First-principles data

compound & symmetry & system & measured & functional & remark & result \\
\hline
hexagonal Lu$_{2}$Si$_{3}$O$_{9}$ & P6$_{3}$/mcm & - & - & PBE & doubtful: it includes the strain energy of another functional's geometry & E$_{form}$ -3.0 eV per atom \\
monoclinic WTiRu$_{2}$O$_{8}$ & P2/m & - & - & PBEsol & - & D(E) averaged from about 0.4 eV below to about 0.4 eV above E$_{F}$ 0.519 states/eV per atom \\
trigonal K$_{2}$As$_{2}$SnS$_{6}$ & P$\bar{3}$ & ε_[11$\bar{2}$0] = -0.75%, uniaxial & - & HSE03 & - & calculated smallest direct gap 2.320 eV \\
WMo & Cmmm & -3% biaxial strain in the (001) plane & - & LDA & - & D(E) averaged from about 0.2 eV below to about 0.2 eV above E$_{F}$ 0.549 states/eV per atom; mean carrier speed at the Fermi energy 8.035 10⁵ m/s \\
Sn8S3Se3Te2 & Pm & -1.5% uniaxial strain along [100] & - & rev-vdW-DF2 & - & longest center-to-vertex distance in the Se coordination polyhedron 2.841 Å; average strain perpendicular to the loading direction 0.437 % \\
zinc-blende InP & F-43m & -1.5% biaxial strain in the (001) plane & - & CHGNet 0.3.0 (machine-learned potential) & - & frequency of the lowest Γ-point optical mode (negative values denote imaginary frequencies) 176.3 1/cm \\
NaCl-type AgCl & - & (111) plane strained biaxially by +0.8% & unstrained AgCl (Fm-3m): a = 5.55 Å (298 K); unstrained AgCl (cerargyrite, Fm-3m): density 5.6 g/cm³ & PBEsol & - & a 5.449 Å; theoretical density 5.885 g/cc; average nearest-neighbour interatomic distance 2.725 Å; shortest Ag–neighbor distance in the first coordination shell 2.725 Å; longest center-to-vertex distance in the Ag coordination polyhedron 2.725 Å; strain perpendicular to the (111) plane -1.372 % \\
cubic ordered Si$_{0.5}$Sn$_{0.5}$ & Fm$\bar{3}$m & (001) plane strained biaxially by +1.5% & - & MACE-MPA-0 (machine-learned potential) & - & strain-induced change in total energy 4.428 meV/atom; average in-plane stress (tensile positive) 2.023 GPa \\